{"formula": "dried amorphous SiO2, with strained, exposed Si and 1.4 free OH per nm²", "case": "C atom (in C5HF6O2; bonded to H and 2 C) of reacted hexafluoroacetylacetone (enol) (split into C5HF6O2 (on Si) and H (on O)), coverage 0.69 per nm²", "xc": "PBEsol ΔSCF on r2SCAN+rVV10 geometries", "remark": "not checked against measurements; one small patch, and a learned potential made the glass; the surface is metastable, as it has a lower form; other products may be lower", "C 1s core-level shift relative to C bonded to H and 2 C in gas-phase Hhfac [eV]": -0.61}
{"formula": "4H-SiC", "case": "native C interstitial complexed with B on the Si site, 4H polytype, charge -1, on the Si site with 4 C at 1.88 to 1.89 Å, atom: C with 1 B at 1.48 Å and 2 C at 1.60 Å, part of the defect", "xc": "HSE06 ΔSCF on r2SCAN geometries", "remark": "such values missed their lab check", "C 1s core-level binding energy shift relative to the average over C sites in the perfect crystal [eV]": -0.70}
{"formula": "clean MgO(100)", "case": "C atom (bonded to 3 H and In; one of 3 alike) of intact adsorbed InMe3, coverage 0.71 per nm²", "xc": "PBEsol ΔSCF on r2SCAN+rVV10 geometries", "remark": "not checked against measurements", "chemical shift ΔE_b of the C 1s core level relative to C with 3 H and one In as bonded neighbours in an isolated In(CH3)3 molecule [eV]": -1.39}
{"formula": "amorphous Al2O3 surface with OH at an areal density of 7.2 nm⁻²", "case": "C atom (bonded to 3 H and N; one of 2 alike) of intact adsorbed SiMe3(NMe2), coverage 0.90 per nm²", "xc": "PBEsol ΔSCF on r2SCAN+rVV10 geometries", "remark": "not checked against measurements; one small patch, and a learned potential made the glass; the surface is metastable, as it has a lower form", "C 1s binding energy shift vs. C bound to 3 H and N in gas-phase DMATMS [eV]": -0.04}